First-principles data

crystal; system; functional; remark; areal number density of film Zn to electrode B contacts [per nm²]; minimum d(Zn–B) across the interface (film Zn, electrode B) [Å]; average Zn(film)–B(electrode) contact distance [Å]; areal number density of film Mg to electrode B contacts [per nm²]; minimum d(Mg–B) across the interface (film Mg, electrode B) [Å]; average Mg(film)–B(electrode) contact distance [Å]
a shorted capacitor of wurtzite Zn0.67Mg0.33O (0001) between B-ended TiB2(0001) electrodes; 8 cation planes thick, ordered alloy with zigzag chains of the rarer cation, AlB2-type TiB2 strained to fit the film, abrupt single-domain model, at the interface that the polarization points toward; r2SCAN+rVV10; "not checked against measurements; the electrode is strained by up to 7.3%; an electrode reconstructed"; 7.3; 2.23; 2.23; 11.0; 2.66; 2.67